crystal	space group	system	theory	remark	result
Zr4AuGa	P4/mcc	(101) surface, 8.4 Å film	PET-OMat-S (machine-learned potential)	-	surface energy γ 1.46 J m-2
tetragonal Hf₂TaNi	P4/mmm, tetragonal	(110)-oriented surface, film 13.2 angstroms in thickness	vdW-DF3-opt1	-	work function φ 4.26 eV
orthorhombic Cd₃S₂Se	Pmn2₁, orthorhombic	cadmium-site zinc (ZnCd) (next to 4 S), substitution level 1/12	r2SCAN0	-	computed maximum bandgap in the neighbourhood of the Fermi energy 2.688 eV; computed electronic gap between occupied and empty levels 2.688 eV
Pd2InSb	P21/c	(010) surface, 9.4 Å film	HSE06	-	work function φ 4.41 eV
Sc5Ge2Te2	Cmce	Si substituting for Ge, 1 in 8	r2SCAN	-	substitution energy E_sub 0.17 eV
CoNi3Si8	Fmmm	neutral Ni vacancy (site 1 of 2), 24-atom cell, from the pure elements	PET-OMat-S (machine-learned potential)	-	energy of formation 2.55 eV
orthorhombic ZnVO₃	Pnma, orthorhombic	(100)-oriented surface, film 7.7 angstroms in thickness	HSE06	-	net magnetic moment μ 0.20 Bohr magnetons per atom
monoclinic Mg₂V₂O₇	C2/m, monoclinic	(110)-oriented surface, film 5.0 angstroms in thickness	MS1	-	electron affinity 4.35 eV
tetragonal Pd₅Ni	P4/mmm, tetragonal	-	r2SCAN	-	net magnetic moment μ 0.46 Bohr magnetons per atom
trigonal Mg₂Ga	P31c, trigonal	gallium-site germanium (GeGa) (9-fold site), substitution level 1/18	PBEsol	doubtful: the cells may differ in a second way, such as a distortion that only some of them made, so their differences needn't come from the stated change	lattice parameter a 7.778 Å; unit-cell parameter c 6.747 Å
monoclinic Mo₂VSe₆	Cm, monoclinic	neutral interstitial vanadium, 27 atoms per supercell, pure elements as reference	MACE-MPA-0 (machine-learned potential)	doubtful: it includes the strain energy of another functional's geometry	energy of formation 0.98 eV
hexagonal Cu₃Sn	P6₃/mmc, hexagonal	(101̄0)-oriented surface, film 4.8 angstroms in thickness	HSE06	-	work function φ 4.33 eV
UPS	P4/nmm	Sb substituting for S, 25% Sb	MS-PBEl	-	density of electronic states g(E) within roughly 0.4 eV on either side of the Fermi level 1.670 states/eV per atom; spin polarisation of the electronic states near the Fermi level 79.34 %; cell spin magnetic moment 8.209 Bohr magnetons; maximum atom-resolved spin moment 2.201 Bohr magnetons
rhombohedral SrCaNI	R3m, rhombohedral	-	r2SCAN	-	lattice parameter a 3.907 Å; unit-cell parameter c 22.55 Å
Cd4ZnO5	R3m	(11-20) surface, 5.2 Å film	PBEsol	-	surface energy γ 0.80 J m-2
monoclinic Co₂AlSiGe	Cm, monoclinic	-	PET-OMat-S (machine-learned potential)	-	excess enthalpy over a mechanical mixture of P3̄m1 Co₂AlSi₂ and P3̄m1 Co₂AlGe₂ 12.89 meV per atom